{"formula": "(100)-oriented tetragonal Ta3As surface", "sg": "I-4, #82", "case": "t_film = 12.9 Å", "xc": "HSE", "computed band gap [eV]": 0.00}
{"formula": "CuBiO3", "case": "(001) film, about 13 Å thick (on the ordered crystal's own axes), with As for the outermost Bi", "xc": "r²SCAN", "ionization energy [eV]": 6.54}
{"formula": "(110)-oriented tetragonal RbAgC2 surface", "sg": "P4/mmm, #123", "case": "t_film = 9.5 Å", "xc": "HSE", "computed band gap [eV]": 3.60}
{"formula": "Mo2GaC MAX phase", "sg": "P63/mmc", "case": "(10-10) surface, 5.3 Å film", "xc": "HISS", "remark": "doubtful: it includes the strain energy of another functional's geometry", "specific surface energy [J/m^2]": 2.72}